Hg$_{2}$Zn$_{4}$S$_{3}$Se$_{3}$ (No. 156), +2% uniaxial deformation along [0001]; PBEsol; energy relative to the unstrained structure 2.626 meV per atom; uniaxial stress σ (positive in tension) 1.874 GPa
BiSbIn$_{2}$O$_{6}$ (No. 31), ε = +2% along [001], all other strain components zero; PBEsol; energy relative to the unstrained structure 3.207 meV per atom; uniaxial stress σ (positive in tension) 3.742 GPa
cubic Na$_{3}$Sb, (001)-plane biaxial strain: +2.25%; PET-MAD-S 1.6 (machine-learned potential); energy relative to the unstrained structure 1.029 meV per atom; average in-plane normal stress (+ tensile, − compressive) 0.298 GPa
rock salt SrO (No. 225), [001]–[110] shear strain: +1.2%; rigid-ion Morse (force field); energy relative to the unstrained structure 0.217 meV per atom; shear stress component 0.341 GPa
ordered Ga$_{0.5}$Al$_{0.5}$N (No. 123), under biaxial strain of +2% in the (100) plane, other dimensions fixed; PBEsol+D3(BJ); energy relative to the unstrained structure 13.71 meV per atom; average in-plane normal stress (+ tensile, − compressive) 12.28 GPa
delafossite AgAlO2 (R-3m), +1.6% biaxial strain in the (10-10) plane; r2SCAN+D4; energy relative to the unstrained structure 7.491 meV per atom; average in-plane normal stress (+ tensile, − compressive) 6.647 GPa
Ge$_{5}$Si (No. 119), (001)-plane biaxial strain: +1.6%; SOGGA; energy relative to the unstrained structure 4.373 meV per atom; average in-plane normal stress (+ tensile, − compressive) 2.049 GPa
ordered CuIn$_{0.5}$Ga$_{0.5}$Te$_{2}$ (No. 121), under biaxial strain of +1.5% in the (001) plane, other dimensions fixed; PET-MAD-S 1.6 (machine-learned potential); energy relative to the unstrained structure 4.213 meV per atom; average in-plane normal stress (+ tensile, − compressive) 1.512 GPa
Y$_{6}$BiO$_{12}$ (No. 148), (11-20)-plane biaxial strain: -1.5%; MACE-MPA-0 (machine-learned potential); energy relative to the unstrained structure 4.574 meV per atom; average in-plane normal stress (+ tensile, − compressive) -3.455 GPa
B$_{2}$AsSb (No. 115), [100]–[001] shear strain: +4.5%; PBEsol; energy relative to the unstrained structure 11.86 meV per atom; shear stress component 5.370 GPa
In$_{2}$Ga$_{4}$NP$_{4}$As (No. 1), (100)-plane biaxial strain: +0.5%; PET-OMAD-S+D3(BJ) (machine-learned potential); energy relative to the unstrained structure 0.443 meV per atom; average in-plane normal stress (+ tensile, − compressive) 0.701 GPa
CaSnO$_{3}$ (No. 148), (0001)-plane biaxial strain: -1%; rigid-ion Morse (force field); energy relative to the unstrained structure 2.310 meV per atom; average in-plane normal stress (+ tensile, − compressive) -2.813 GPa